- rhenium at the Σ9 (221)[1$\bar{1}$0] symmetric tilt grain boundary in bcc molybdenum, substitutional at a Mo site 1.8 Å from the GB plane, one solute per 0.89 nm²: r²SCAN (remark: this method missed its lab check) impurity segregation energy with respect to the substitutional position in bulk Mo (negative = attractive) -0.26 eV
- gas-phase dissociative ionization e⁻ + SeCl(NMe2) → SeCl⁺ + NMe2 + 2 e⁻: PBE0-D3(BJ)//ωB97X-D3(BJ) (remark: not checked against measurements) thermodynamic energy threshold E$_{thr}$ at 0 K 11.55 eV
- reaction Rh(C2H4)2(acac)* → Rh(CH3C(O)CHC(CH2)O)(C2H4)2* + H* on Rh(111) precovered with 23.5 B per nm², 1.57 nm² cell, acac: acetylacetonate: rev-vdW-DF2 (remark: this method missed its lab check on clean surfaces' barriers; the surface itself rearranges; the layer rearranges into a lower form than its reference; the layer has a lower arrangement that the search missed; the search may have missed a lower arrangement of the layer) activation barrier for the back reaction starting from separately adsorbed products 3.37 eV
- fluorinated monoclinic HfO2(-111), with 18.3 F per nm², reaction Hf(acac)3* + F* + Hacac(g) → Hf(acac)4* + HF(g) at a top Hf atom (originally bonded to already come out onto the surface, 6.3 Å from its site, and has 6 F), in a rebuilt form of the surface, 1.31 nm² cell: rev-vdW-DF2//r²SCAN+rVV10 (remark: not checked against measurements; a state may be metastable; crowded by its periodic images; the surface has many rebuilt forms, and lower ones may exist; the surface is metastable, as it has a lower form) reaction energy for uptake of the ligand 0.79 eV
- gaseous SiH2(NEtMe)⁻, singlet, anion of: (ethylmethylamido)dihydridosilicon: ωB97X-D3(BJ) vibrational zero-point energy 3.388 eV
- SnCl(NH$_{3}$) + Cl⁺ + 2e⁻ channel in the electron ionization of gas-phase SnCl$_{2}$(NH$_{3}$): ωB97M-V//ωB97X-D3(BJ) (remark: not checked against measurements) thermodynamic energy threshold E$_{thr}$ at 0 K 17.15 eV
- amorphous HfO$_{2}$ surface with an OH density of 6.7 nm⁻², reaction HfCl4 → HfCl3* + Cl* at a full inhibitor layer of benzenethiol (bound by PhSH + OH* → C6H5S* + H2O; 4.2 per nm²), less one molecule per cell,, at a gas pressure of 10 Pa, in a 1.19 nm² simulation cell: transition-state theory on optB88-vdW//r²SCAN+rVV10 (remark: not checked against measurements; one patch of a glass that a learned potential made; the top may be a constrained point on the way into the layer; with estimated vibrations) lg(k/s⁻¹) for the reaction starting from the adsorbed state, 250 °C 4.9
- hydrogen-passivated Ge(100)-2×1 surface with a single H on every dimer atom, N atom (in C9H24HfN3; bonded to 2 C and Hf; one of 3 alike) of the adsorbed product of the step Ge-H* + Hf(NEtMe)4 → Ge-Hf(NEtMe)3* + HNEtMe, at a coverage of 0.78/nm²: r²SCAN+rVV10 (remark: the product may have lower forms) length of the N–C bond 1.45 Å, length of the N–Hf bond 2.01 Å, height above the topmost non-hydrogen atom of the adsorbate-free surface 3.0 Å
- anatase-type TiO$_{2}$ with Si occupying 2 of the Ti sites in 8 formula units, stress-free C2/m structure, one SQS configuration: r²SCAN+rVV10 (remark: not checked against measurements) mean titanium–ligand distance 1.936 Å, smallest nearest-neighbor distance around Ti 1.905 Å, effective co-ordination number of titanium 5.9, maximum titanium offset with respect to its site in the ideal structure 0.08 Å, mean silicon–ligand distance 1.799 Å, smallest nearest-neighbor distance around Si 1.791 Å
- InGaZnO$_{4}$ in the R3m structure with 25% Sc occupancy of the Zn positions (dopant density 3.1×10²¹ cm⁻³), Ga and Zn on separate crystal planes, periodically arranged neutral dopants, cell fixed to the undoped r2SCAN one, spin-orbit interaction omitted: r²SCAN (remark: not checked against measurements; the valence band edge is ill-defined) ΔE on doping of the lowest split VBM level -0.989 eV, spectral weight w of the lowest-lying state split from the VB edge 10 %, energy of the second-lowest VBM-derived level in the doped crystal relative to the undoped VBM -0.884 eV, VBM spectral weight (second split component from the bottom) 16 %, shift on doping of the third-lowest level into which the valence band edge splits -0.440 eV, spectral weight of the third-lowest level into which the valence band edge splits 43 %
- amorphous SiC:H with a hydrogen content of 42 at.% (simulation cell Si$_{40}$C$_{44}$H$_{60}$), reaction Si-Si + H2 → Si-H + H-Si of one molecule with one Si-Si bond, at one 2.29 Å bond picked for a low transition state, with the attacked Si bonded to 2 C and 2 Si, and the leaving Si to 1 H, 2 C and 1 Si at angles of 94°, 107° and 116° to the bond: PBE0-D3(BJ) on r²SCAN+rVV10 geometries (remark: the same calculation in r2SCAN+rVV10 missed its lab check on reaction energies; the glass is a bond-switching model; other bonds change too) product-state energy with the free molecule plus empty glass as the zero of energy (negative = more stable) 0.10 eV
- InAs (F-43m) with Se on 3.7% of the As sites (6.6×10²⁰ cm⁻³), periodic array of neutral dopants, at the undoped r2SCAN+rVV10 lattice, no spin-orbit coupling: LAK on r²SCAN geometries (remark: not checked against measurements) M$_{rms}$·V$_{cell}$ for dopant scattering of electrons (q = 0.60 Å⁻¹, states 1.21 eV from E$_{c}$) 86 eV Å³
- bixbyite indium(III) oxide, Si substitutional on In (SiIn), In position of site symmetry S$_{6}$, defect charge +1, defect density 1E20/cm³, electron-phonon scattering not included: PBEsol (partly with r²SCAN force constants) + T-matrix and Boltzmann transport (remark: the same calculation in r2SCAN missed its lab check on dopants that give free carriers; the defect's scattering is probably a little low) ⟨τ$_{ph}$-def⁻¹⟩ at 0.5 THz (IFC perturbation only) 0.0085 ns⁻¹, ⟨τ$_{ph}$-def⁻¹⟩ at 1 THz (IFC perturbation only) 0.13 ns⁻¹, ⟨τ$_{ph}$-def⁻¹⟩ at 1.5 THz (IFC perturbation only) 0.74 ns⁻¹, ⟨τ$_{ph}$-def⁻¹⟩ at 2 THz (IFC perturbation only) 3.0 ns⁻¹, ⟨τ$_{ph}$-def⁻¹⟩ at 3 THz (IFC perturbation only) 27 ns⁻¹, ⟨τ$_{ph}$-def⁻¹⟩ at 4 THz (IFC perturbation only) 44 ns⁻¹
- c-silicon, interstitial Zr (Zr$_{\mathrm{i}}$), charge +2, spin 1, about C3v symmetry, nucleus: Si with 4 Si at 2.34 to 2.46 Å and 1 Zr at 2.85 Å, 2.85 Å from the atom with the most spin, mean of 3 alike: PBEsol on HSE06 geometries (remark: the isotropic part lacks core polarization) Si-29 contact hyperfine constant -3.06 MHz, axial component b of the ²⁹Si hyperfine tensor (A∥ = a + 2b) -5.13 MHz
- gaseous WF3(NH2)⁻, doublet, anion of: amidotrifluorotungsten: PBE0-D3(BJ)//ωB97X-D3(BJ) electronic spin-state splitting E$_{quartet}$ − E$_{doublet}$ 0.08 eV
- gaseous Hf(NMe2)(OMe), name: (dimethylamido)(methoxo)hafnium: ωB97X-D3(BJ) Hf–N distance 2.012 Å, Hf–O distance 1.899 Å, θ_N-Hf-O 132 deg
- orthorhombic iridium monosilicide (space group #62), native Si interstitial (Si$_{\mathrm{i}}$): r²SCAN (remark: this method missed its lab check on diffusion in compounds; the perfect crystal would probably distort at 0 K; the crystal distorts easily, so it may depend on the cell; may not be converged with the cell's size) b-axis diffusion activation energy, E$_{f}$ + E$_{m}$, stoichiometric crystal at 300 °C 3.67 eV, c-axis diffusion activation energy Q, E$_{f}$ + E$_{m}$, stoichiometric composition at 300 °C 3.67 eV
- beta-gallium(III) oxide (space group #12), N–vacancy defect pair (NO–VO), charge 0, spin 1/2, on the O site with 3 Ga at a mean 1.91 Å and the O site with 4 Ga at a mean 2.01 Å, about Cs symmetry, nucleus: Ga with 3 O at 1.85 to 1.88 Å, with the most spin: DD-PBE0 on HSE06 geometries (remark: this charge is never the stable one; the isotropic part lacks core polarization) gallium-69 contact hyperfine constant 2607 MHz, ⁶⁹Ga anisotropic hyperfine parameter b (A∥ = a + 2b) 81.4 MHz
- tetragonal SnO$_{2}$ (P42/mnm) with 6.25% of the Sn atoms replaced by P (1.7×10²¹ cm⁻³), neutral dopants in a periodic supercell, undoped r2SCAN lattice parameters, without SOC: TASK on r²SCAN geometries (remark: not checked against measurements) Fermi energy measured from the bottom of the conduction band in the dopant-free host with as many added electrons and a uniform neutralizing background 1.505 eV
- single gas-phase pair of neutral O and In atoms, lowest electronic state found, unrestricted calculation: scalar-relativistic r²SCAN expectation value of the S² operator with the atoms 0.5 Å apart 0.75, expectation value of the S² operator with the atoms 0.6 Å apart 0.76, expectation value of the S² operator with the atoms 0.7 Å apart 0.75, expectation value of the S² operator with the atoms 0.8 Å apart 0.75, expectation value of the S² operator with the atoms 0.9 Å apart 0.75, expectation value of the S² operator with the atoms 1 Å apart 0.75
- reaction Ir(MeCp)(cod)* → Ir(MeCp)* + cod* on Ir(111), cod: 1,5-cyclooctadiene: rev-vdW-DF2 (remark: this method missed its lab check; DFT didn't follow the whole path) E$_{TS}$ − E$_{IS}$, with the adsorbed reactant as initial state 1.68 eV, energy of the activated complex relative to the reactant in the gas phase 0.39 eV
- SnSe$_{2}$ monolayer on a polar single-layer CuInP$_{2}$Se$_{6}$ substrate, √3×√3 supercell stacked on 1×1 with a 30° rotation, lattice mismatch taken up by the polar layer, whose dipole points towards the SnSe$_{2}$ on its side with Cu: rev-vdW-DF2 with spin-orbit coupling (remark: not checked against measurements) theoretical bandgap energy 0.6 eV
- 4H-SiC (space group P63mc), interstitial F next to interstitial F, 4H polytype, charge -1, spin 1/2, about Cs symmetry, nucleus: F with 1 Si at 1.70 Å, part of the defect, 2.21 Å from the atom with the most spin, mean of 2 alike: HSE06 (remark: this charge is never the stable one; in a test radical the isotropic part was over 25% off the all-electron value) ¹⁹F isotropic hyperfine interaction A$_{iso}$ 316 MHz, anisotropic ¹⁹F hyperfine constant b (A∥ = a + 2b) 72.1 MHz
- single gas-phase pair of neutral H and Ba atoms, lowest electronic state found, relative to the separated-atom limit: scalar-relativistic MP2 (remark: not checked against measurements) potential energy of interaction with the atoms 1.5 Å apart 1.109 eV, potential energy of interaction with the atoms 1.6 Å apart 0.136 eV, potential energy of interaction with the atoms 1.8 Å apart -1.063 eV